DFT results

Q: What does OFR2 give for DyAgCu4 (space group F-43m)?
A: The D(E) averaged from about 0.2 eV below to about 0.2 eV above E$_F$ is 1.395 states/eV per atom, the spin polarisation near the Fermi level is -57.18 % and the maximum spin magnetic moment on a single atom is 4.560 Bohr magnetons.

Task: estimate the r2SCAN meta-GGA result for PtNi$_2$ (space group P$\bar{3}$m1, #164).
Answer: D(E) averaged from about 0.2 eV below to about 0.2 eV above E$_F$ 1.262 states/eV per atom, average band velocity magnitude at E$_F$ 3.297 10⁵ m/s, spin polarisation near the Fermi level -75.66 % and maximum spin magnetic moment on a single atom 0.848 Bohr magnetons

Task: estimate the TM result for GeC (space group P2$_1$/m, #11) (under an applied pressure of 2.5 GPa).
Answer: D(E) averaged from about 0.2 eV below to about 0.2 eV above E$_F$ 0.135 states/eV per atom

Task: estimate the PBEsol+D3(BJ) result for Ba$_2$InSbP (space group P2$_1$/m, #11).
Answer: D(E) averaged from about 0.2 eV below to about 0.2 eV above E$_F$ 0.457 states/eV per atom

Q: What does r2SCAN meta-GGA give for CoPt$_7$ (space group I4/mmm, #139)?
A: The D(E) averaged from about 0.2 eV below to about 0.2 eV above E$_F$ is 1.005 states/eV per atom, the spin polarisation near the Fermi level is -7.34 % and the maximum spin magnetic moment on a single atom is 2.255 Bohr magnetons.

Q: What does rSCAN give for WCu3 (space group Fm-3m) (-3.6% biaxial strain in the (001) plane) (remark: doubtful: the average over energy may be far from the value at the Fermi level itself, and can even change the other way)?
A: The D(E) averaged from about 0.2 eV below to about 0.2 eV above E$_F$ is 0.553 states/eV per atom.

Task: estimate the DFT (PBEsol) result for SrCu$_2$O$_3$ (space group Cmmm, #65) ([001] axis strained by +3%, remaining dimensions unchanged).
Answer: D(E) averaged from about 0.2 eV below to about 0.2 eV above E$_F$ 0.313 states/eV per atom, E$_{strained}$ − E$_{unstrained}$ 3.196 meV/atom and longitudinal stress in uniaxial tension (+) or compression (−) 2.929 GPa

Q: What does r2SCAN meta-GGA give for Tl$_8$Al (space group I4/mmm, #139)?
A: The D(E) averaged from about 0.2 eV below to about 0.2 eV above E$_F$ is 0.469 states/eV per atom, the G$_{VRH}$ is 4.81 GPa, the aggregate Young's modulus Y (VRH) is 13.76 GPa, the second-order elastic constant C$_{11}$ is 35.01 GPa, the second-order elastic constant C$_{12}$ is 32.71 GPa and the second-order elastic constant C$_{13}$ is 29.24 GPa.

Q: What does DFT (PBEsol) give for W$_3$VCrN$_5$ (space group R3m, #160) (under an applied pressure of 3 GPa) (remark: not the ground state)?
A: The D(E) averaged from about 0.2 eV below to about 0.2 eV above E$_F$ is 0.616 states/eV per atom, the spin polarisation near the Fermi level is 13.74 % and the maximum spin magnetic moment on a single atom is 2.353 Bohr magnetons.

Task: estimate the WC result for UWN4 (space group P4/mmm) (+1.5% biaxial strain in the (001) plane, other dimensions held).
Answer: D(E) averaged from about 0.2 eV below to about 0.2 eV above E$_F$ 0.417 states/eV per atom

Task: estimate the MS-B86bl result for NiCuAl$_4$ (space group P3m1, #156).
Answer: D(E) averaged from about 0.2 eV below to about 0.2 eV above E$_F$ 0.338 states/eV per atom

Q: What does DFT (PBEsol) give for Ti4FeCu3 (space group P4/mmm)?
A: The D(E) averaged from about 0.2 eV below to about 0.2 eV above E$_F$ is 1.125 states/eV per atom, the spin polarisation near the Fermi level is 0.35 % and the maximum spin magnetic moment on a single atom is 0.490 Bohr magnetons.

Task: estimate the LAK result for SnTe (space group I4/mmm, #139).
Answer: D(E) averaged from about 0.2 eV below to about 0.2 eV above E$_F$ 0.201 states/eV per atom and average band velocity magnitude at E$_F$ 5.968 10⁵ m/s

Task: estimate the vdW-DF3-opt1 result for Cd$_6$SnSiNF (space group F$\bar{4}$3m, #216) (remark: doubtful).
Answer: D(E) averaged from about 0.2 eV below to about 0.2 eV above E$_F$ 0.342 states/eV per atom

Task: estimate the rev-vdW-DF2 result for GeSe$_3$ (space group P2$_1$/m, #11).
Answer: D(E) averaged from about 0.2 eV below to about 0.2 eV above E$_F$ 0.087 states/eV per atom

Task: estimate the optB88-vdW result for B1 CdO.
Answer: D(E) averaged from about 0.2 eV below to about 0.2 eV above E$_F$ 0.235 states/eV per atom and average band velocity magnitude at E$_F$ 2.221 10⁵ m/s